With r2SCAN, we obtain for V_O + N near the interface of a-SiO2 on a-InGaZnO4 (model 2) (d_int = 1.3 Å (in a-InGaZnO4, from interface #2)) (remark: one site in one model; the glass itself may hold the carrier; the passivant doesn't stay bonded at the defect; includes a wider rearrangement of the stack; an unsure charge correction; the same calculation in HSE06 missed its lab check) a +4/+3 trap level above the valence band edge of amorphous InGaZnO4 of 0.07 eV.